Simulation summary

Compound & Space group & Case & Theory & Remark & Isotropic ¹⁷⁷Hf hyperfine coupling a [MHz] & Axial ¹⁷⁷Hf hyperfine coupling b (A∥ = a + 2b) [MHz] \\
\hline
monoclinic HfO2 & P21/c & Ta on Hf's site next to interstitial N, charge -3, spin 1/2, about C1 symmetry, nucleus: Hf with 7 O at 2.04 to 2.65 Å and 1 N at 2.14 Å, 3.02 Å from the atom with the most spin & PBEsol on HSE06 geometries & hardly checked against measurements for such a metal; the isotropic part lacks core polarization & -9.82 & -1.69 \\